First-principles data

Formula	Case	Functional	Remark	Result
bare 4H-SiC(11-20)	surface Si atom (bonded to 3 C, and to C of the adsorbate; 0.1 Å above the adsorbate-free surface's top heavy atom) beside reacted GaMe3 (split into C2H6Ga (on C) and CH3 (on Si)), coverage 0.93 per nm²	r2SCAN+rVV10	other products may be lower	shortest Si–C bond length 1.83 Å; longest Si-C bond distance 1.93 Å; Si–C(ads) bond length 1.87 Å
aqueous cleavage of the Si-Si bond of SiH(OH)-SiH2 in the ring SiH(OH)(SiH2)5 (a cluster model of amorphous silicon) by HF	3 additional explicit H₂O, etchant at 1 mol L⁻¹, associative reaction path	PBE0-D3(BJ)/SMD//B3LYP-D4	this method missed its lab check	Δ‡G at 25 °C (greatest increase from the reactants or any preceding local minimum) 83.7 kJ mol⁻¹; common logarithm of the transition-state theory (TST) rate per bond per second in 1 molar etchant at 25 °C -1.9
amorphous In-Ga-Zn oxide (In:Ga:Zn = 2:1:1)	O atom (neighbours Ga at 1.83 Å (which has 4 O), In at 2.10 Å (6 O), In at 2.21 Å (6 O)), defect-free, quenched sample 5, 1 eV broadening, energy scale calibrated to ZnO's measured peak	r2SCAN with half a core hole	such values missed their lab check; a learned potential made the glass	photon energy at which the O K-edge absorption cross section first reaches 0.25 Mb 531.93 eV; O K-edge XAS intensity-weighted average energy (IWAE, 528–548 eV) 538.59 eV; position of the 1st of 2 absorption peaks at the O K edge 534.0 eV; O K-edge NEXAFS peak energy (2nd peak out of 2) 539.6 eV
wurtzite ZnO	Al_Zn–Cu_Zn complex, charge state +1, total spin 1/2, point group approx. Cs	HSE	-	net spin magnetization summed over all Al sites 0.00 electrons; net spin magnetization summed over all Cu sites 0.79 electrons; net spin magnetization summed over all O sites 0.20 electrons; net spin magnetization summed over all Zn sites 0.01 electrons